First-principles data

formula, case, method, magnetic moment within the CuH's atomic spheres (at 145.28 fs) [μB], magnetic moment within the CuH's atomic spheres (at 192.39 fs) [μB]
initially clean Cu(111) with 1.5 H atoms added per nm², "recoil ejection of CuH from the surface, kick along the outward normal to the group CuH as a whole with ligands that it shared with its neighbours, which has 9 Cu-Cu and 2 H-Cu bonds to the surface and whose Cu lies 0.96 Å below the highest atom, 0.66 nm² cell at 0 K, one trajectory after a recoil of 4.856 eV", r²SCAN molecular dynamics, 0.00, 0.00